| formula | space group | functional | volumetric mass density [g/cc] | E_hull (compound itself excluded from the hull) [meV atom⁻¹] | atomisation energy per atom [eV atom⁻¹] | N(EF) [per eV per atom] |
|---|---|---|---|---|---|---|
| SrRhO3 | Pnma | r²SCAN | 6.53 | 20 | 4.97 | 0.41 |